Compound	Space group	Functional	N(E) within ~0.2 eV of EF [states/eV per atom]	Shear modulus (VRH average) [GPa]	VRH Young's modulus [GPa]	Elastic constant C11 [GPa]	Elastic constant C12 [GPa]	Elastic constant C13 [GPa]
Zr4AuAlN2	P-6m2	DFT (PBEsol)	0.509	74.67	193.9	261.0	101.8	110.7